Simulation summary

According to r²SCAN, Y2Mn4Sn3Si (Amm2) (remark: not the ground state) has a theoretical band gap Eg of 0.00 eV.
At the GGA-PBEsol level, CaMgSe₂ (R3m) shows a lowest Γ-point phonon frequency excluding acoustic modes (imaginary reported as negative) of 35.62 cm⁻¹, a one-third of the trace of the high-frequency dielectric tensor of 4.452, a directionally averaged lattice thermal conductivity κL at room temperature of 3.741 W m-1 K-1, a phonon thermal conductivity κph in the plane normal to c at room temperature of 4.367 W m-1 K-1, an average lattice thermal conductivity of the isotopically pure crystal at room temperature of 3.823 W m-1 K-1 and a directionally averaged long-wavelength refractive index of 2.110.
At the MACE-MPA-0 (machine-learned potential) level, PtRu₃Zr₂Si₃ (Amm2) shows a G_VRH of 73.87 GPa, a modulus of elasticity (Hill average) of 197.7 GPa, a Poisson's ratio νH in the Hill approximation of 0.338, a vL (polycrystal) of 5.725 km s⁻¹, a polycrystalline shear wave velocity of 2.831 km s⁻¹ and a Debye temperature from elastic constants of 381.0 K.
According to r²SCAN, Al₄InAs₄Sb (R3m) has a hole effective mass mh* harmonically averaged over directions of 0.262 m_0.
According to r2SCANh, hexabromodisilane (R3̄) (at 3 GPa) has a theoretical band gap Eg of 5.14 eV.
According to v2-sregTM, WTaSe₂Te₂ (P3m1) (+0.5% biaxial strain in the (0001) plane) has a DOS within ~0.2 eV of EF of 0.497 states/eV per atom.
According to HSE06, MnNa₃H₆ (R3̄) (remark: without LO-TO splitting) has an ω_max(Γ) of 1761 cm⁻¹.
At the GGA-PBEsol level, CuZn₂Pd₅ (I4/mmm) shows a lowest Γ-point phonon frequency excluding acoustic modes (imaginary reported as negative) of 37.72 cm⁻¹, a ρab (phonon-limited, 300 K) of 9.892 μΩ·cm, a ρph(300 K) along c of 9.075 μΩ·cm, an EPC constant λ of 0.163 and an electron mean free path at room temperature of 17.80 nm.